Relaxed structures from a DFT study of Ru (Fm-3m); in shear on (110) along [1-10]

They can include metastable forms, forms that only their symmetry keeps from distorting, and reference structures, such as a clean host or a free molecule. Many lattices were held, and may come from another functional.

The crystal (Ru), relaxed in r2SCAN with its shear strain held at 1.4% and its other strains free:
{"group": "Fmmm", "cell": {"a": 3.758, "b": 3.785, "c": 3.811}, "sites": [["Ru", "4a", 0, 0, 0]]}

The crystal (Ru), relaxed in r2SCAN with its shear strain held at 3.5% and its other strains free:
{"group": "C2/m", "cell": {"a": 3.719, "b": 3.786, "c": 2.676, "beta": 133.98}, "sites": [["Ru", "2a", 0, 0, 0]]}

The crystal (Ru), relaxed in r2SCAN with its shear strain held at 7% and its other strains free:
{"group": "C2/m", "cell": {"a": 3.655, "b": 3.789, "c": 2.676, "beta": 132.92}, "sites": [["Ru", "2a", 0, 0, 0]]}

The crystal (Ru), relaxed in r2SCAN with its shear strain held at 10.5% and its other strains free:
{"group": "C2/m", "cell": {"a": 3.593, "b": 3.795, "c": 2.676, "beta": 131.81}, "sites": [["Ru", "2a", 0, 0, 0]]}

The crystal (Ru), relaxed in r2SCAN with its shear strain held at 14% and its other strains free:
{"group": "C2/m", "cell": {"a": 3.533, "b": 3.804, "c": 2.676, "beta": 130.65}, "sites": [["Ru", "2a", 0, 0, 0]]}

The crystal (Ru), relaxed in r2SCAN with its shear strain held at 17.5% and its other strains free:
{"group": "C2/m", "cell": {"a": 3.475, "b": 3.815, "c": 2.677, "beta": 129.46}, "sites": [["Ru", "2a", 0, 0, 0]]}

The crystal (Ru), relaxed in r2SCAN with its shear strain held at 21% and its other strains free:
{"group": "C2/m", "cell": {"a": 3.416, "b": 3.834, "c": 2.675, "beta": 128.21}, "sites": [["Ru", "2a", 0, 0, 0]]}

The crystal (Ru), relaxed in r2SCAN with its shear strain held at 24.5% and its other strains free:
{"group": "C2/m", "cell": {"a": 3.353, "b": 3.864, "c": 2.67, "beta": 126.93}, "sites": [["Ru", "2a", 0, 0, 0]]}

The crystal (Ru), relaxed in r2SCAN with its shear strain held at 28% and its other strains free:
{"group": "C2/m", "cell": {"a": 3.288, "b": 3.906, "c": 2.664, "beta": 125.62}, "sites": [["Ru", "2a", 0, 0, 0]]}

The crystal (Ru), relaxed in r2SCAN with its shear strain held at 31.5% and its other strains free:
{"group": "C2/m", "cell": {"a": 3.192, "b": 4.002, "c": 2.653, "beta": 124.54}, "sites": [["Ru", "2a", 0, 0, 0]]}

The crystal (Ru), relaxed in r2SCAN with its shear strain held at 29.75% and its other strains free:
{"group": "C2/m", "cell": {"a": 3.248, "b": 3.941, "c": 2.659, "beta": 125.0}, "sites": [["Ru", "2a", 0, 0, 0]]}

The crystal (Ru), relaxed in r2SCAN with its shear strain held at 26.39% and its other strains free:
{"group": "C2/m", "cell": {"a": 3.318, "b": 3.886, "c": 2.667, "beta": 126.23}, "sites": [["Ru", "2a", 0, 0, 0]]}

The crystal (Ru), relaxed in PBEsol with its shear strain held at 1.4% and its other strains free:
{"group": "Fmmm", "cell": {"a": 3.743, "b": 3.769, "c": 3.796}, "sites": [["Ru", "4a", 0, 0, 0]]}

The crystal (Ru), relaxed in PBEsol with its shear strain held at 3.5% and its other strains free:
{"group": "C2/m", "cell": {"a": 3.704, "b": 3.77, "c": 2.665, "beta": 133.98}, "sites": [["Ru", "2a", 0, 0, 0]]}

The crystal (Ru), relaxed in PBEsol with its shear strain held at 7% and its other strains free:
{"group": "C2/m", "cell": {"a": 3.64, "b": 3.774, "c": 2.665, "beta": 132.92}, "sites": [["Ru", "2a", 0, 0, 0]]}

The crystal (Ru), relaxed in PBEsol with its shear strain held at 10.5% and its other strains free:
{"group": "C2/m", "cell": {"a": 3.578, "b": 3.781, "c": 2.665, "beta": 131.81}, "sites": [["Ru", "2a", 0, 0, 0]]}

The crystal (Ru), relaxed in PBEsol with its shear strain held at 14% and its other strains free:
{"group": "C2/m", "cell": {"a": 3.517, "b": 3.79, "c": 2.664, "beta": 130.65}, "sites": [["Ru", "2a", 0, 0, 0]]}

The crystal (Ru), relaxed in PBEsol with its shear strain held at 17.5% and its other strains free:
{"group": "C2/m", "cell": {"a": 3.459, "b": 3.802, "c": 2.665, "beta": 129.45}, "sites": [["Ru", "2a", 0, 0, 0]]}

The crystal (Ru), relaxed in PBEsol with its shear strain held at 21% and its other strains free:
{"group": "C2/m", "cell": {"a": 3.4, "b": 3.822, "c": 2.662, "beta": 128.2}, "sites": [["Ru", "2a", 0, 0, 0]]}

The crystal (Ru), relaxed in PBEsol with its shear strain held at 24.5% and its other strains free:
{"group": "C2/m", "cell": {"a": 3.338, "b": 3.852, "c": 2.658, "beta": 126.92}, "sites": [["Ru", "2a", 0, 0, 0]]}

The crystal (Ru), relaxed in PBEsol with its shear strain held at 28% and its other strains free:
{"group": "C2/m", "cell": {"a": 3.272, "b": 3.894, "c": 2.651, "beta": 125.61}, "sites": [["Ru", "2a", 0, 0, 0]]}

The crystal (Ru), relaxed in PBEsol with its shear strain held at 31.5% and its other strains free:
{"group": "C2/m", "cell": {"a": 3.178, "b": 3.987, "c": 2.641, "beta": 124.53}, "sites": [["Ru", "2a", 0, 0, 0]]}

The crystal (Ru), relaxed in PBEsol with its shear strain held at 29.75% and its other strains free:
{"group": "C2/m", "cell": {"a": 3.232, "b": 3.929, "c": 2.647, "beta": 125.0}, "sites": [["Ru", "2a", 0, 0, 0]]}

The crystal (Ru), relaxed in PBEsol with its shear strain held at 26.34% and its other strains free:
{"group": "C2/m", "cell": {"a": 3.303, "b": 3.873, "c": 2.655, "beta": 126.24}, "sites": [["Ru", "2a", 0, 0, 0]]}

The crystal (Ru), relaxed in RPBE with its shear strain held at 1.4% and its other strains free:
{"group": "Fmmm", "cell": {"a": 3.802, "b": 3.829, "c": 3.856}, "sites": [["Ru", "4a", 0, 0, 0]]}

The crystal (Ru), relaxed in RPBE with its shear strain held at 3.5% and its other strains free:
{"group": "C2/m", "cell": {"a": 3.763, "b": 3.83, "c": 2.708, "beta": 133.98}, "sites": [["Ru", "2a", 0, 0, 0]]}

The crystal (Ru), relaxed in RPBE with its shear strain held at 7% and its other strains free:
{"group": "C2/m", "cell": {"a": 3.698, "b": 3.834, "c": 2.708, "beta": 132.92}, "sites": [["Ru", "2a", 0, 0, 0]]}

The crystal (Ru), relaxed in RPBE with its shear strain held at 10.5% and its other strains free:
{"group": "C2/m", "cell": {"a": 3.635, "b": 3.841, "c": 2.708, "beta": 131.81}, "sites": [["Ru", "2a", 0, 0, 0]]}

The crystal (Ru), relaxed in RPBE with its shear strain held at 14% and its other strains free:
{"group": "C2/m", "cell": {"a": 3.574, "b": 3.85, "c": 2.707, "beta": 130.65}, "sites": [["Ru", "2a", 0, 0, 0]]}

The crystal (Ru), relaxed in RPBE with its shear strain held at 17.5% and its other strains free:
{"group": "C2/m", "cell": {"a": 3.515, "b": 3.862, "c": 2.707, "beta": 129.45}, "sites": [["Ru", "2a", 0, 0, 0]]}

The crystal (Ru), relaxed in RPBE with its shear strain held at 21% and its other strains free:
{"group": "C2/m", "cell": {"a": 3.456, "b": 3.882, "c": 2.706, "beta": 128.2}, "sites": [["Ru", "2a", 0, 0, 0]]}

The crystal (Ru), relaxed in RPBE with its shear strain held at 24.5% and its other strains free:
{"group": "C2/m", "cell": {"a": 3.393, "b": 3.913, "c": 2.702, "beta": 126.92}, "sites": [["Ru", "2a", 0, 0, 0]]}

The crystal (Ru), relaxed in RPBE with its shear strain held at 28% and its other strains free:
{"group": "C2/m", "cell": {"a": 3.326, "b": 3.957, "c": 2.696, "beta": 125.62}, "sites": [["Ru", "2a", 0, 0, 0]]}

The crystal (Ru), relaxed in RPBE with its shear strain held at 31.5% and its other strains free:
{"group": "C2/m", "cell": {"a": 3.234, "b": 4.047, "c": 2.686, "beta": 124.52}, "sites": [["Ru", "2a", 0, 0, 0]]}

The crystal (Ru), relaxed in RPBE with its shear strain held at 29.75% and its other strains free:
{"group": "C2/m", "cell": {"a": 3.287, "b": 3.991, "c": 2.691, "beta": 125.0}, "sites": [["Ru", "2a", 0, 0, 0]]}

The crystal (Ru), relaxed in RPBE with its shear strain held at 26.28% and its other strains free:
{"group": "C2/m", "cell": {"a": 3.36, "b": 3.934, "c": 2.699, "beta": 126.26}, "sites": [["Ru", "2a", 0, 0, 0]]}
